[r²SCAN] MnRhRuTa (F-43m): manganese site moment = 3.97 μ_B, ruthenium site moment = 0.47 μ_B, rhodium site moment = 0.46 μ_B